Calculated properties

According to rev-vdW-DF2, the band of the Si-O stretch of OH bonded to Si (mixed with the motion of the slab's own bonds; the higher in wavenumber of 2 such; one mode per cell) at the reacting site before the step O-H* + SiCl4 → O-SiCl3* + HCl on OH-terminated amorphous SiO₂ (4.1 OH nm⁻²) (A_cell = 1.5 nm²) (remark: such values missed their lab check in r2SCAN+rVV10; one small patch, and a learned potential made the glass) has a harmonic normal-mode frequency of 933 1/cm.

According to RPBE at r2SCAN's lattice, the Te-N pair (Te_Si–Nᵢ) in diamond cubic elemental silicon (space group No. 227) (charge +1, Cs symmetry, local vibrational mode: the highest of 3) has a harmonic frequency calculated in the 64-atom host supercell with one k-point of 1013 1/cm.

According to r2SCAN+rVV10, the band of the N-H stretch of NH bonded to two Si (one mode per cell) at the reacting site after the step N-H* + MoCl5 → N-MoCl4* + HCl on NH₂/NH-terminated β-Si₃N₄(0001) (6.0 NH₂ nm⁻², 6.0 NH nm⁻²) (A_cell = 1.5 nm²) (remark: such values missed their lab check in r2SCAN+rVV10; the product may have lower forms) has a harmonic normal-mode frequency of 3474 1/cm, an anharmonicity-corrected wavenumber (Morse model) of 3312 1/cm and a harmonic frequency with H replaced by D of 2539 1/cm.

At the RPBE at r2SCAN's lattice level, C in an interstitial position (Cᵢ) in m-hafnium dioxide (charge +2, C1 symmetry, local vibrational mode: the 2nd highest of 3, an asymmetric O-C-O stretch) (remark: its lab check passed, but had no case like this) shows a mode frequency (harmonic) of 1126 1/cm.